Compound	Space group	Theory	Bulk modulus [GPa]
Li2CuGaAl2Ge6N12	Pc	r2SCAN	173
Sc₄V₇C₉	Cm	r2SCAN	194
AgZr₆C₃S₆	P3̄1m	r2SCAN	71
Bi2Sn2O7	Cc	r2SCAN	117
K₄Ba₄Bi₄HfSn₃O₂₄	I4mm	r2SCAN	137
Cs₂Cd₂AsI₃	P4̄m2	r2SCAN+rVV10	22
Zr₂SiSe	Cmcm	r2SCAN	109
CsSc₃Th₂Se₆	R3̄m	r2SCAN	68
MgZnBeTe₃	P3₁	r2SCAN+rVV10	49
NaTiW₅Si₁₂N₂₄	Pm	r2SCAN+rVV10	105
HfPd	Pnma	r2SCAN	156
Zn₂Au₃TaO₆	C2/m	r2SCAN	148
Sr4La2Bi2Zn3NiTa4O24	P-1	r2SCAN	130
Bi₃VO₇	P1̄	r2SCAN	36
InVI₃	Cmcm	r2SCAN+U	18
Sb₂As₂OSe₂S₃	P1̄	r2SCAN+D4	18